First-principles data

At the RPBE level, Pm2YSi2 (space group P4/mbm) (compare: mixture) (remark: 4f moments left out) shows a largest magnetic moment on any atom in GGA-RPBE of 0.00 μB.